Calculated properties

compound	symmetry	case	theory	remark	result
reaction HCl* → Cl* + H* on Si-terminated tetragonal MoSi2(112) precovered with 8.1 Cl per nm²	-	lateral cell area: 1.24 nm²	harmonic transition-state theory on optB88-vdW//rev-vdW-DF2	the same calculation in rev-vdW-DF2 missed its lab check on clean surfaces' barriers; the layer has a lower arrangement that the search missed; the surface itself rearranges; counts from the reactant's rearranged layer; the top may be too high, as its layer is in a higher form than the reactant's; may include a further rebuilding of the surface	log10 of the reactive sticking probability at 300 °C, assuming no blocking by the layer -8.9
low-density a-InGaZnO4 model with ρ = 5.24 g·cm⁻³	-	In atom (with a share of the trapped electrons; neighbours O at 2.15, 2.16, 2.21, 2.34 and 2.50 Å; nearest metal In at 3.04 Å; 3.4 Å from the defect) at an O vacancy holding one H (charge -1; as H on metal; the missing O was bonded to 1 In, 1 Ga and 1 Zn; nearest metals Ga at 1.8 Å, Zn at 2.1 Å, In at 2.3 Å, Zn at 2.9 Å and Zn at 3.2 Å)	r2SCAN	not checked against measurements; a learned potential made the glass; it may ionize in a larger cell; metals trap two of the electrons, and in HSE06 such forms are almost never as stable as charge +1; without the cell's charged background, about 0.2 eV higher per unit of positive charge; with the core hole its sign may differ	initial-state ΔBE(In 1s) vs. the In mean in the defect-free film 0.17 eV; In 1s binding energy shift without final-state effects, relative to the same atom in the absence of the defect -0.03 eV
α-quartz SiO2	-	Ge–O complex (Ge(Si)–O(i)), charge +2, spin 1, about C1 symmetry, nucleus: Si with 4 O at 1.55 to 1.93 Å, 2.77 Å from the atom with the most spin	PBEsol on HSE06 geometries	-	∫(ρ↑ − ρ↓) dV over the atom's Voronoi cell 0.023 electrons
gaseous ZrMe3	-	name: trimethylzirconium	CCSD(T)//ωB97X-D3(BJ)	not checked against measurements	vertical IP 6.56 eV; adiabatic ionization potential 6.34 eV; vertical electron affinity EA_v 0.54 eV; adiabatic electron affinity 0.68 eV; vertical detachment energy (VDE) of the anion 0.67 eV
O vacancy near the interface of SiO2 on Si3N4	-	a-SiO2 side, 5.1 Å from interface 1, site with 2 Si nearest neighbors	r2SCAN	one site in one model; shallow levels aren't counted; includes a wider rearrangement of the stack	most stable defect charge state with the Fermi energy at the amorphous Si3N4 valence-band edge 2 e; defect charge state with the Fermi level at the conduction band edge of amorphous Si3N4 0.00 e
GaF3(01-12) with a single extra GaF3 formula unit	-	reaction Ga* + 3 F* + 2 SiCl4(g) → GaFCl2(g) + 2 SiFCl3(g) at the added Ga atom (originally bonded to 6 F), A = 2.01 nm² per surface cell	rev-vdW-DF2//r2SCAN+rVV10	r2SCAN+rVV10 missed its lab check on which materials etch	overall reaction energy per atom removed 0.43 eV
gamma-MgAgSb	-	r2SCAN-optimized geometry	r2SCAN with spin–orbit coupling	without dispersion, so weakly bound layers or chains may lie too far apart	⟨v_F⟩ 6.40 ×10⁵ m/s
bare Cu(111)	-	trimethoxy(phenyl)silane adsorbed, 1.48 nm² cell	transition-state theory on optB88-vdW//r2SCAN+rVV10	not checked against measurements	Arrhenius activation energy of molecular desorption at 250 °C 0.85 eV; decadic logarithm of the molecular desorption rate constant in s⁻¹ at 150 °C 9.2; decadic logarithm of the molecular desorption rate constant in s⁻¹ at 250 °C 11.2; decadic logarithm of the molecular desorption rate constant in s⁻¹ at 350 °C 12.4
the reaction cyclo[C(CH2CH3)(SiI3)CHCHCHCH]* → (EtCp)* + SiI3* on Ni/Si-terminated NiSi(111)	-	-	r2SCAN+rVV10//rev-vdW-DF2	not checked against measurements	reaction energy relative to isolated adsorbed species, without coadsorbate interactions -1.79 eV
gas-phase reaction TaCl4(OSiH3) → TaCl4 + OSiH3	-	-	ωB97M(2)//PBE0-D3(BJ)	not checked against measurements	bond dissociation enthalpy at 298 K 456.6 kJ mol⁻¹
bixbyite In2O3	-	H–O complex (H(i)–O(i)), lowest-energy configuration for each charge state	HSE06	not checked against measurements	change in charged-state formation energy at E_F = VBM, q = -1, hydrostatic ΔV/V = -1.5% 195 meV; change in charged-state formation energy at E_F = VBM, q = -1, hydrostatic ΔV/V = +1.5% -192 meV; strain-induced change in formation energy of the defect in charge state -1 with the Fermi level at the valence band maximum, most favourable orientation, (001) biaxial strain of -2% 246 meV; strain-induced change in formation energy of the defect in charge state -1 with the Fermi level at the valence band maximum, most favourable orientation, (001) biaxial strain of +2% -278 meV; ΔE_form (-1% strain, uniaxial stress ∥ [110], q = -1, E_F at VBM, most stable orientation) 6 meV; ΔE_form (+1% strain, uniaxial stress ∥ [110], q = -1, E_F at VBM, most stable orientation) -79 meV
monoclinic HfO2	P21/c	Ir on Hf's site, net spin 1 μB at charge -4 and 0 μB at charge -5, in a metastable form at charge -5	HSE06	one charge is never the lowest (negative U); an unsure charge correction	offset ΔQ of the potential energy curve minima for charge states -4 and -5 4.46 amu^½ Å; largest atom displacement on changing charge state, -4/-5 0.26 Å
Ge dangling bond bonded to two Si atoms and one Ge atom near the interface between SiO2 and fully relaxed Si0.75Ge0.25(001)	-	1.4 Å into the Si0.75Ge0.25 from interface 1, total charge 0, reaction: Ge• + H2 → Ge-H + H	LC-ωPBE	one path at one site in one model; the released atom ends up bonded, not free; an end point may not be fully relaxed; the reactants have a lower arrangement; the same calculation in HSE06 missed its lab check	energy barrier from the initial state to the transition state 1.24 eV; reaction energy, ΔE 0.35 eV
isolated neutral Nb–Sb diatomic system	-	lowest unrestricted SCF solution located	scalar-relativistic r2SCAN	-	number of spin-up minus spin-down electrons with the atoms 0.8 Å apart 0.00; number of spin-up minus spin-down electrons with the atoms 0.9 Å apart 0.00; number of spin-up minus spin-down electrons with the atoms 1 Å apart 0.00; number of spin-up minus spin-down electrons with the atoms 1.1 Å apart 0.00; number of spin-up minus spin-down electrons with the atoms 1.2 Å apart 0.00; number of spin-up minus spin-down electrons with the atoms 1.3 Å apart 2
wurtzite-type GaN with strontium substituted on 12.5% and germanium on 12.5% of the cation sites	-	cell and ions relaxed to zero stress, single Ga36Sr6Ge6N48 SQS cell	r2SCAN+rVV10	not checked against measurements	electromechanical coupling coefficient k_t² 1.6 %
Rh	Fm-3m, cubic	Al_Rh-C_i pair, supercell size: 108 sites	PBEsol on rescaled r2SCAN geometries	not checked against measurements; only an order of magnitude, with no vibrational entropy	equilibrium log₁₀[c_pair/(c_1 c_2)] in dilute solution at 100 °C (c_1 and c_2 for unpaired atoms, all concentrations per host atom) 2.7; equilibrium log₁₀[c_pair/(c_1 c_2)] in dilute solution at 400 °C (c_1 and c_2 for unpaired atoms, all concentrations per host atom) 2.1
the reactant complex of the gas-phase protolysis Ir(acac)(cod) + HI → Ir(cod)I + Hacac	-	singlet; Hacac: acetylacetone (enol), acac: acetylacetonate, cod: 1,5-cyclooctadiene	PW6B95-D3(BJ)//ωB97X-D3(BJ)	not checked against measurements	H_rel (298 K, separated reactants as zero) -49.4 kJ mol⁻¹
graphene with an adsorbed Pt_6 cluster	-	most stable configuration found, no reaction with the surface	rev-vdW-DF2	the same calculation in r2SCAN+rVV10 missed its lab check	cluster binding energy per atom vs. separated adatoms on the surface (positive = bound) 1.83 eV; adatom detachment energy (one atom, final state an isolated adatom) 2.71 eV; formation energy per metal atom (reference: bulk metal) 2.21 eV; energy to split into supported clusters of 4 and 2 atoms 3.91 eV; energy to split into supported clusters of 3 and 3 atoms 3.40 eV
substitutional Cu at the Co site 3.8 Å below the Co/Si-terminated CoSi2(110) surface	-	-	BEEF-vdW on rescaled rev-vdW-DF2 geometries	the same calculation in rev-vdW-DF2 missed its lab check on pure metals	E_sub (Cu from Cu(s), Co to FM Co(s)) 1.46 eV
gaseous AlH2(SiMe3)	-	name: dihydrido(trimethylsilyl)aluminium	ωB97X-D3(BJ)	-	energy of zero-point vibrations 3.397 eV
SiHF(a) → SiF(a) + H(a) on the Si-terminated (112) face of the tetragonal polymorph of WSi2	-	-	optB88-vdW//rev-vdW-DF2	the same calculation in rev-vdW-DF2 missed its lab check; the surface itself rearranges; the barrier may be too low, as DFT didn't follow the whole path	activation barrier relative to the adsorbed reactant 0.68 eV
fluorine interstitial defect in amorphous In-Ga-Zn oxide of metal composition In:Ga:Zn = 1:1:2	-	charge state -1, F⁻ ion bound to Zn (2.19 Å), In (2.24 Å) and In (2.24 Å)	r2SCAN	a learned potential made the glass	maximum harmonic wavenumber ν̃_max of the defect atoms, host held fixed 326 cm⁻¹; net charge on that F (Bader partitioning) -0.80 e
SiN:H (Si-rich, amorphous, H content 13 at.%, model Si52N56H16)	-	reaction Si-H + HF → Si-F + H2 of one molecule with one Si-H bond, at one 1.47 Å bond picked for a low transition state, with the attacked Si bonded to 1 H and 3 N, and the leaving H to 1 Si, before the molecule comes	r2SCAN+rVV10	the glass is a bond-switching model	partial charge of the attacked silicon from Bader analysis 2.99 e; Bader charge of the leaving hydrogen -0.66 e
hydroxylated monoclinic ZrO2 (-111) surface with a bridging OH density of 4.5 nm⁻²	-	reaction Ru(dmbd)(CO)3 → RuC9H10O3* (in which its C bonds to the surface's O; Ru(dmbd)(CO)3 = tricarbonyl(2,3-dimethylbutadiene)ruthenium), 1.33 nm² surface unit cell, gas-phase pressure of 10 Pa	transition-state theory on HSE06-D3(BJ)//r2SCAN+rVV10	r2SCAN+rVV10 missed its lab check on sticking probabilities; with estimated vibrations	Arrhenius activation energy referenced to the adsorbed state at 250 °C 1.06 eV; log k (base 10, k in s⁻¹) for the surface reaction from the adsorbed state at 250 °C 0.5; log10 of the reverse rate constant in s⁻¹ at 250 °C 2.7; log10(forward TOF / s⁻¹) at 250 °C, without the back reaction -3.6
CH3CH2CH2* dissociation to CH3CHCH2* + H* at the (111) surface of nickel	-	-	r2SCAN+rVV10//rev-vdW-DF2	the same calculation in rev-vdW-DF2 missed its lab check	activation barrier relative to the adsorbed reactant 0.19 eV
clean tungsten (110) surface	-	reaction Hf(OiPr)4 → Hf(OiPr)3* + OiPr* (Hf(OiPr)4 = tetraisopropoxohafnium) at a full inhibitor layer of aniline (bound by aniline → C6H6N* + ½ H2; 2.0 per nm²), less one molecule per cell,, slab cell with a surface area of 1.48 nm²	r2SCAN+rVV10	not checked against measurements; an unconfirmed saddle	transition-state level, with the zero of energy at the separated reactants -2.57 eV; transition-state energy relative to the adsorbed state 0.84 eV; transition-state destabilization by the inhibitor (positive if raised), inhibited minus uninhibited surface at their respective best sites 0.91 eV
Al(C2H5)3 adsorbate on a NiAl(110) slab with Al/Ni termination and 3.0 preadsorbed C5H5 per nm²	-	lateral cell area: 1.64 nm²	RPBE//rev-vdW-DF2	the same calculation in rev-vdW-DF2 missed its lab check on clean surfaces; the clean surface's cell may differ in width; it binds differently on the clean surface	change in E_ads with respect to the pristine surface (positive = less strongly bound) 0.08 eV
PtCl2(CO)···Si2H6 precursor complex on the gas-phase oxidative-addition pathway to Pt(SiH3)2Cl2(CO)	-	singlet state	ωB97X-D3(BJ)	-	interatomic distance for the Si–Si bond that undergoes cleavage 2.33 Å; Mayer bond order of the Si-Si bond cleaved in the reaction 0.94; platinum–silicon distance of the shorter bond formed during the reaction 2.40 Å; Mayer BO of the shorter Pt-Si bond created by the reaction 0.60; Pt-Si distance, longer of the reaction's new bonds 3.50 Å; Mayer bond order of the longer Pt-Si bond formed in the reaction 0.00
amorphous multicomponent oxide with In, Ga and Zn cations in a mole ratio of 1:4:1	-	O atom (bonded to 1 In and 2 Ga at 1.84 to 2.07 Å), defect-free, melt-quenched sample 1	r2SCAN with semicore states	such values missed their lab check; a learned potential made the glass	¹⁷O quadrupole coupling C_Q (eQV_zz/h) 4.92 MHz
Cu(P(CH3)3)Cp adsorbed on Al-terminated θ-CuAl2(001)	-	-	rev-vdW-DF2	this method missed its lab check	formation energy (against Cu(P(CH3)3)Cp(g)) -1.77 eV; formation energy relative to Cu(s), CH4(g), PH3(g) and H2(g) 5.94 eV
gaseous MoCl3(PMe3)2	-	name: trichlorobis(trimethylphosphine)molybdenum	ωB97X-D3(BJ)	-	Hirshfeld charge on Mo 0.36 e; Hirshfeld partial charge on each chlorine atom -0.32 e; least positive Hirshfeld charge on one trimethylphosphine ligand 0.25 e; most positive Hirshfeld charge on one trimethylphosphine ligand 0.34 e; Mo Hirshfeld spin population 2.35; per-atom Cl Hirshfeld spin population 0.14
the gas-phase dissociation guan⁺ (rearranged) → (CH3)2NC(N)NCH(CH3)2 + iPr⁺	-	parent molecule: the neutral radical of the N,N'-diisopropyl-2-dimethylamidoguanidinato ligand	ωB97M-V//ωB97X-D3(BJ)	not checked against measurements	dissociation energy at 0 K 4.90 eV